Calculated properties

| compound | case | method | remark | result |
|---|---|---|---|---|
| amorphous SiO2 with 4.1 OH per nm² | O atom (in C4H11O3Si; bonded to C and Si) of the adsorbed product of the step O-Si(OEt)3* + H2O → O-Si(OH)(OEt)2* + EtOH (earlier: Si(OEt)4 binds at O-H and loses OEt as EtOH), coverage 0.69 per nm² | HSE06 ΔSCF on r2SCAN+rVV10 geometries | not checked against measurements; one small patch, and a learned potential made the glass; the surface is metastable, as it has a lower form; the product may have lower forms | shift in oxygen 1s binding energy from that of oxygen bonded to carbon and silicon in tetraethoxysilane vapour 0.25 eV |
| non-crystalline In-Ga oxide of metal composition In:Ga = 3:1 | O atom (bonded to 2 In and 1 Ga; 3.65 Å from the defect) at interstitial H (charge -1; as a hydroxyl; nearest metals In at 2.6 Å, In at 2.8 Å, In at 2.8 Å, In at 2.9 Å and Ga at 3.0 Å) | r2SCAN | not checked against measurements; a learned potential made the glass; the structure isn't a minimum in HSE06; it may ionize in a larger cell; metals trap two of the electrons, and in HSE06 such forms are almost never as stable as charge +1; includes a lasting rearrangement of the glass; without the cell's charged background, about 0.2 eV higher per unit of positive charge; with the core hole its sign may differ | initial-state ΔBE(O 1s) vs. the O mean in the defect-free film 0.19 eV; initial-state O 1s core-level binding energy shift relative to the same atom in the defect-free structure -0.23 eV |